Calculated properties

Within TASK, a vacant N site near the interface of Si3N4 on both polar faces of Al0.25Ga0.75N (5.0 Å deep in a-Si3N4 beyond interface no. 1 (metal-polar Al0.25Ga0.75N(0001)), site bound to 3 Si) (remark: one site in one model; shallow levels aren't counted; includes a wider rearrangement of the stack; its rebonding leaves an atom further out short of a bond) is found to have a stable charge state at the VBM of Al0.25Ga0.75N of 3 e and a charge state with the lowest formation energy for E_F at the CBM of Al0.25Ga0.75N of -1 e. AlSb (F-43m) with O on 3.12% of the Sb sites (5.4×10²⁰ cm⁻³) (periodic array of neutral dopants, at the undoped r2SCAN+rVV10 lattice, site symmetry 3m, no spin-orbit coupling) was studied in HSE06 on r2SCAN geometries (remark: not checked against measurements), where its computed band gap of the pristine host equals 1.739 eV. the reaction HCOOH* → HCO* + OH* on Ru(10-15) precovered with 1.2 dmbd per nm² (1.69 nm² cell, dmbd: 2,3-dimethylbutadiene) was studied in r2SCAN+rVV10//rev-vdW-DF2 (remark: not checked against measurements; an adsorbed state may be short-lived), where its reaction energy with each species adsorbed separately equals -1.28 eV. The Al_Si-B_Si associate in 3C-carborundum (3C polytype, charge -1, Cs symmetry, local vibrational mode: the highest of 2, mainly a stretch of C-B, in a phonon gap) was studied in r2SCAN (remark: its lab check passed, but had no case like this), where its Δω_harm (¹¹B→¹⁰B at defect B) equals 6.0 1/cm and its Δν_harm (¹²C→¹³C, one C at 1.73 Å from defect B) equals -15.9 1/cm. Within harmonic transition-state theory on rev-vdW-DF2, the reaction Rh(hfac)(CO)2* → Rh(CO)2* + hfac* on Rh(111) precovered with 11.4 Al per nm² (1.57 nm² cell, hfac: hexafluoroacetylacetonate) (remark: this method missed its lab check on clean surfaces' barriers; the layer has a lower arrangement that the search missed; the surface itself rearranges; the search may have missed a lower arrangement of the layer; may be too fast, as any rise to the separated fragments isn't counted) is found to have a log10 of the reactive sticking probability at 300 °C of 0.0. Within TASK on r2SCAN geometries, Ge-doped Zn2SnO4 (P4122) with 3.12% of the Zn sites substituted (7.7×10²⁰ cm⁻³) (ordered array of neutral impurities, 6 nearest-neighbor O, pure host's r2SCAN lattice, local symmetry 2, spin-orbit coupling neglected) (remark: the same calculation in HSE06 missed its lab check; another form is close in energy, and other methods may prefer it) is found to have an electron optical mass parallel to c for the rigid-band host at equal carrier concentration of 0.482 m_0 and a basal-plane (⊥ c) electron conductivity mass of the pristine host under equivalent rigid-band n-type doping of 0.489 m_0. Within ωB97X-D3(BJ), the gas-phase ligand-exchange reaction HfI4 + In(CH3)3 → Hf(CH3)I3 + In(CH3)2I is found to have a new Hf–C bond length in the first product of 2.16 Å, a Hf–C Mayer bond order in the first product (new bond) of 1.14, a Hirshfeld charge of Hf in the first product of 0.49 e, a d(In–I) of the new bond in the second product of 2.66 Å, a BO_Mayer(In–I) of the new bond in product 2 of 0.98 and a partial atomic charge of indium in the second product (Hirshfeld method) of 0.56 e. Within r2SCAN, a Ga atom (bonded to 5 O; to 4 O without the defect; 2.38 Å from the defect) at interstitial H (charge -1; as a hydroxyl; nearest metals Ga at 2.4 Å, Ga at 2.7 Å, Ga at 2.7 Å, In at 2.7 Å and In at 2.8 Å) in a-In–Ga–Zn–O with cation ratio In:Ga:Zn = 1:3:2 (remark: not checked against measurements; a learned potential made the glass; metals trap two of the electrons, and in HSE06 such forms are almost never as stable as charge +1; without the cell's charged background, about 0.2 eV higher per unit of positive charge; with the core hole its sign may differ) is found to have a Ga 1s binding energy shift in the initial-state approximation, relative to the Ga mean in the pristine film of 0.20 eV and an initial-state contribution to the Ga 1s binding energy shift, referenced to the same atom with no defect present of -0.26 eV. Within rev-vdW-DF2//r2SCAN+rVV10, the reaction In(CH3)3(g) + NH2* → NH(In(CH3)2)* + CH4(g) (exchange with a surface group; the two bonds swap partners) at a surface Al atom on otherwise hydrogen-covered AlN(0001) surface (0.75 ML H coverage, H on an adjacent Al, 1.00 nm² surface cell) (remark: not checked against measurements; other bonds change too; the surface rearranged as it relaxed) is found to have an E(separated products) − E(separated reactants) of -2.00 eV, an energy change from separated reactants to products still adsorbed on the surface of -2.15 eV and an E_des (product) of 0.15 eV. An O atom (bonded to 3 Ga; 3.44 Å from the defect) at an O vacancy holding two H (charge 0; as two H on metals; the missing O was bonded to 3 Ga; nearest metals Ga at 1.7 Å, Ga at 2.1 Å, Ga at 2.9 Å, Ga at 3.2 Å and Ga at 3.5 Å) in Ga2O3 in the amorphous phase was studied in r2SCAN (remark: not checked against measurements; a learned potential made the glass; with the core hole its sign may differ), where its O 1s binding energy shift in the initial-state approximation, relative to the O mean in the pristine film equals 0.53 eV and its initial-state contribution to the O 1s binding energy shift, referenced to the same atom with no defect present equals 0.13 eV. Within binary-encounter-Bethe (BEB) theory on Hartree-Fock orbitals with an ωB97M-V threshold, gaseous SiH3(NiPr2) (name: (diisopropylamino)silane (DIPAS)) (remark: this method missed its lab check) is found to have a peak electron-impact total ionization cross section (TICS) of 21.9 Å². Vacancy-mediated migration of iridium in tungsten silicide (WSi2) (No. 139) (solute Ir substituted for Si plus an Si vacancy as the starting pair, whose minimum-energy configuration has Ir on the W site, rich conditions bounded by the pure elements or by vacancies forming spontaneously, ignoring competing phases) was studied in PBEsol on r2SCAN geometries (remark: the same calculation in r2SCAN missed its lab check; may not be converged with the cell's size; an upper bound; sensitive to the numerical settings; diffusion in real samples may be far faster), where its activation energy of diffusion with equilibrium vacancies, W-rich equals 1.97 eV and its activation energy of diffusion with equilibrium vacancies, Si-rich equals 2.64 eV. A Zn atom (bonded to 4 O at 1.90 to 2.04 Å) in amorphous InZnO_x (In/Zn = 1/2) (quenched, defect-free, sample ID 4) was studied in LAK on r2SCAN geometries (remark: such values missed their lab check; a learned potential made the glass; the sign means little, as η is near 1), where its ⁶⁷Zn quadrupole coupling constant (C_Q) equals 12.6 MHz. Within r2SCAN on HSE06 geometries, W_Hf in ordered Hf0.5Zr0.5O2 (No. 7) (polar orthorhombic phase, alternating Hf/Zr (001) layers, charge state +1, S = 1/2, approximately C1 symmetry) is found to have an integrated spin density summed over all Hf sites of 0.01 electrons, an integrated spin density summed over all O sites of 0.22 electrons, an integrated spin density summed over all W sites of 0.73 electrons and an integrated spin density summed over all Zr sites of 0.04 electrons. Mn6 cluster adsorbed on clean GaAs(110) (lowest-energy isomer identified, without surface reaction) was studied in rev-vdW-DF2 (remark: the same calculation in r2SCAN+rVV10 missed its lab check; includes a change of depth between the clusters; a larger cell may hold a lower, longer shape; rests on an intact structure that is metastable against reacting with the surface; its magnetic state differs between methods; the flat form isn't level), where its dissociation energy into adsorbed 4-atom and 2-atom clusters equals -0.06 eV. Within PBE0-D3(BJ) on r2SCAN+rVV10 geometries, the reaction Ta-O + HCl → Ta-Cl + H-O of one molecule with one Ta-O bond in Ta2O5 glass (site selected as typical, Ta–O distance 1.9 Å, first shell of 6 O for the attacked Ta and 2 Ta for the leaving O, Ta–O–Ta = 141°) (remark: the same calculation in r2SCAN+rVV10 missed its lab check on reaction energies; a learned potential made the glass; other bonds change too; the search is unsure in glasses with a metal; the molecule splits at another bond first; the attacked bond doesn't fully break) is found to have an overall reaction energy from the free gas molecule and guest-free glass to the product (negative if downhill) of 1.01 eV. The band of the Si-Cl stretch of Cl bonded to Si (one mode per cell) at the reacting site before the step Cl* + H* → HCl(g) (with both atoms from the first of two neighbouring top atoms that aren't dimerised (SiH-Cl and SiH-H); each site atom also has an outer H) on H/Si(001)-(2×1) (fully covered apart from the reacting sites) (A_cell = 2.4 nm²) was studied in PBEsol, where its ν̃_harm equals 521 1/cm. Within PBE0-D3(BJ) on r2SCAN+rVV10 geometries, the reaction Sr-O + H2 → Sr-H + H-O of one molecule with one Sr-O bond in SrTiO3 glass (one representative site: d(Sr–O) = 2.59 Å, attacked Sr neighbors 7 O, leaving O neighbors 1 Ti + 3 Sr, ∠Sr–O–X = 89°, 97°, 110° from this bond) (remark: not checked against measurements; a learned potential made the glass; other bonds change too; the search is unsure in glasses with a metal) is found to have an insertion energy of the intact molecule from the gas phase to a site beside the bond in the empty glass of 0.39 eV. Within DD-RSH-CAM, B_O in tetragonal perovskite barium titanium oxide (at the 1b Wyckoff position with 2 Ti nearest neighbours, average distance 2.05 Å) (remark: the perfect host is probably unstable at 0 K; not converged with the cell's size; a charge may not be stable) is found to have a (+3/-2) CTL below the CBM of 0.34 eV and a (-2/-3) CTL below the CBM of 0.19 eV. SiMe3(NMe2) adsorbed on fluorinated wurtzite ZnO(0001), with 5.6 bridging F per nm² (intact molecule, surface coverage 0.92 nm^-2) was studied in r2SCAN+rVV10 (remark: the slab has an unscreened polarization field; a bond of the surface opens), where its E_def,surf equals 1.06 eV, its adsorbate distortion energy equals 0.40 eV, its interaction energy (E_int) of the distorted fragments, adsorbate and surface equals -3.00 eV and its nonlocal correlation contribution to the adsorption energy (dispersion) equals -0.60 eV. The Cl_O-Ge_Zr associate in m-zirconium oxide (charge 0, spin 1/2, on the O site with 3 Zr at a mean 2.09 Å, about C1 symmetry, nucleus: Cl with 1 Ge at 2.43 Å, 2 Zr at 2.44 to 2.53 Å and 2 O at 2.71 to 2.72 Å, part of the defect, 2.43 Å from the atom with the most spin) was studied in HSE06 (remark: this charge is never the stable one; the isotropic part lacks core polarization; in a test radical the isotropic part was over 25% off the all-electron value), where its ³⁵Cl isotropic hyperfine coupling constant equals 96.1 MHz and its anisotropic ³⁵Cl hyperfine parameter b (A∥ = a + 2b) equals 13.1 MHz. Pd substituted at the Cu position in non-crystalline Cu50Zr50 (site-averaged) was studied in r2SCAN (remark: this method missed its lab check; a learned potential made the glass; some hops end in hardly any well; sites were chosen for an easy hop of the host's atom), where its E_a(vacancy hop) − E_a(Cu self-hop), from barrier difference minus vacancy binding equals -0.23 eV. Fe_Al in Al7BN8 (No. 8) (ordered alloy, Wyckoff position 4b, coordinated by 4 N at an average distance of 1.90 Å) was studied in r2SCAN, where its shortest Fe–N separation, defect charge -1 equals 2.01 Å, its iron displacement from the lattice site in the -1 charge state equals 0.10 Å, its shortest Fe–N separation, defect charge -2 equals 2.00 Å and its iron displacement from the lattice site in the -2 charge state equals 0.38 Å. An O atom (bonded to 3 In; 3.02 Å from the defect) at an O vacancy (charge +2; the missing O was bonded to 3 In; nearest metals In at 1.8 Å, In at 2.4 Å, In at 2.5 Å, In at 3.2 Å and In at 3.3 Å) in a-In–Ga–Zn–O with cation ratio In:Ga:Zn = 10:1:1 was studied in r2SCAN (remark: such values missed their lab check; a learned potential made the glass), where its ¹⁷O quadrupole coupling C_Q (eQV_zz/h) equals 4.62 MHz and its quadrupolar asymmetry parameter η_Q equals 0.44. The reaction Sn(OH)3* + F* → Sn vacancy + SnF(OH)3(g) at a top Sn atom (originally bonded to 6 F) on SnF4(001) surface (A = 1.65 nm² per surface cell) was studied in r2SCAN+rVV10 (remark: not checked against measurements), where its etch product desorption energy equals 5.45 eV. Within DD-r2SCAN, the C_O-In_Hf associate in monoclinic hafnium dioxide (No. 14) (lowest formation energy configuration for each q) (remark: the supercell may bias an open shell's anisotropy; not checked against measurements) is found to have a formation energy sensitivity to equibiaxial tensile strain in the (001) plane for the defect with charge 0, ∂E_form/∂ε of -100 meV/% and a dE_f/dε (uniaxial stress ∥ [100], tensile ε > 0, q = 0) of -85 meV/%. Within rev-vdW-DF2//r2SCAN+rVV10, the reaction Cl* → Cl(g) (desorption of a radical) at a surface Si atom on otherwise H-covered 2×1 surface of 3C-SiC(001) (H* on an Si next to the site, 1.52 nm² cell) (remark: not checked against measurements) is found to have an E_des of 4.45 eV. Within PBEsol, an individual In adatom at the Hf(0001) B-step with triangular microfacets is found to have a step attachment energy at the ascending step edge, relative to the terrace (negative if bound to the step) of -0.567 eV. The As_N-Li_Ga associate in wurtzite gallium(III) nitride (charge +1, spin 1/2, about C1 symmetry, nucleus: Ga with 4 N at 1.93 to 1.97 Å and 1 Li at 2.58 Å, 4.12 Å from the atom with the most spin) was studied in HSE06 (remark: a lower, rearranged state exists; the isotropic part lacks core polarization), where its smallest-magnitude principal value of the ⁶⁹Ga hyperfine tensor equals -19.9 MHz, its ⁶⁹Ga principal hyperfine coupling constant (second largest in magnitude) equals -24.9 MHz and its principal value of A(⁶⁹Ga) with the greatest magnitude equals -26.0 MHz. Within RPBE//rev-vdW-DF2, the reaction SiH4* + Cl* → SiH3* + HCl* on Si-terminated IrSi(011) (axes b < a < c) precovered with 8.9 Cl per nm² (lateral cell area: 1.57 nm²) (remark: DFT didn't follow the whole path) is found to have a transition-state energy relative to the separately adsorbed products of 2.10 eV and a transition-state destabilisation relative to the clean surface, both energies referenced to the gas (positive = less stable) of 1.51 eV. Within rev-vdW-DF2 with HSE06 band edges, Ge on Cd's site in zinc-blende CdTe (F-43m) (with the pure elements as reservoirs) (remark: not checked against measurements) is found to have a formation energy with the Fermi level at midgap of 1.35 eV and an equilibrium charge state for a mid-gap Fermi level of 0.00 e. Within RPBE, barium difluoride (BaF2) (No. 225) (fluorite phase, (001)[110] shear deformation with the remaining strain components free to relax) (remark: past the first instability in r2SCAN) is found to have a true (Cauchy) shear stress when sheared by 24.5% of 3.11 GPa, a true (Cauchy) shear stress when sheared by 26.2% of 3.03 GPa and a true (Cauchy) shear stress when sheared by 28% of 2.92 GPa.